First-principles data

Within Boltzmann equation in PET-MAD, on a structure that the potential relaxed and DFT didn't, with Al's mass set to 69.7, tetragonal ordered Ga0.75Al0.25N (space group I-42m, no. 121) (temperature: 300, mass of: Al, mass: 69.7) is found to have an average κL at 300 K (MLIP, BTE, one element's mass modified) of 186.04 W/mK, a maximum directional κ_lat at T = 300 K from the phonon BTE with an ML potential and an artificial mass for one element of 191.66 W/mK, a lattice thermal conductivity along the least conductive direction at 300 K (BTE, machine-learned potential, atomic mass of one element changed) of 174.80 W/mK, a lattice thermal conductivity anisotropy ratio κ_max/κ_min at 300 K (BTE, machine-learned potential, one element's mass changed) of 1.10, a mean lattice thermal conductivity κl at 300 K from Boltzmann transport using an ML potential, with all elements monoisotopic and one assigned a different mass of 242.85 W/mK and a mean relative phonon linewidth at 300 K (BTE, machine-learning potential, one element's mass changed) of 0.17 %.

Within Boltzmann equation in PET-MAD, on a structure that the potential relaxed and DFT didn't, with K's mass set to 85.5, KInSn3Ge2 (space group Cmc21) (temperature: 300, mass of: K, mass: 85.5) is found to have an average κL at 300 K (MLIP, BTE, one element's mass modified) of 2.49 W/mK, a maximum directional κ_lat at T = 300 K from the phonon BTE with an ML potential and an artificial mass for one element of 3.07 W/mK, a lattice thermal conductivity along the least conductive direction at 300 K (BTE, machine-learned potential, atomic mass of one element changed) of 1.71 W/mK, a lattice thermal conductivity anisotropy ratio κ_max/κ_min at 300 K (BTE, machine-learned potential, one element's mass changed) of 1.80, a mean lattice thermal conductivity κl at 300 K from Boltzmann transport using an ML potential, with all elements monoisotopic and one assigned a different mass of 2.54 W/mK and a mean relative phonon linewidth at 300 K (BTE, machine-learning potential, one element's mass changed) of 1.19 %.

tetragonal AlSbO4 (aluminium antimonate) (space group I41md, no. 109) (temperature: 300, mass of: Sb, mass: 180.9) was studied in Boltzmann equation in PET-MAD, on a structure that the potential relaxed and DFT didn't, with Sb's mass set to 180.9, where its average κL at 300 K (MLIP, BTE, one element's mass modified) equals 24.76 W/mK, its maximum directional κ_lat at T = 300 K from the phonon BTE with an ML potential and an artificial mass for one element equals 30.32 W/mK, its lattice thermal conductivity along the least conductive direction at 300 K (BTE, machine-learned potential, atomic mass of one element changed) equals 21.97 W/mK, its lattice thermal conductivity anisotropy ratio κ_max/κ_min at 300 K (BTE, machine-learned potential, one element's mass changed) equals 1.38, its mean lattice thermal conductivity κl at 300 K from Boltzmann transport using an ML potential, with all elements monoisotopic and one assigned a different mass equals 25.00 W/mK and its mean relative phonon linewidth at 300 K (BTE, machine-learning potential, one element's mass changed) equals 0.83 %.

Within Boltzmann equation in PET-OMat, on a structure that the potential relaxed and DFT didn't, with Hg's mass set to 63.5, HgNiO2 (space group R-3m) (temperature: 300, mass of: Hg, mass: 63.5) is found to have an average κL at 300 K (MLIP, BTE, one element's mass modified) of 20.25 W/mK, a maximum directional κ_lat at T = 300 K from the phonon BTE with an ML potential and an artificial mass for one element of 30.01 W/mK, a lattice thermal conductivity along the least conductive direction at 300 K (BTE, machine-learned potential, atomic mass of one element changed) of 15.37 W/mK, a lattice thermal conductivity anisotropy ratio κ_max/κ_min at 300 K (BTE, machine-learned potential, one element's mass changed) of 1.95, a mean lattice thermal conductivity κl at 300 K from Boltzmann transport using an ML potential, with all elements monoisotopic and one assigned a different mass of 20.57 W/mK and a mean relative phonon linewidth at 300 K (BTE, machine-learning potential, one element's mass changed) of 1.82 %.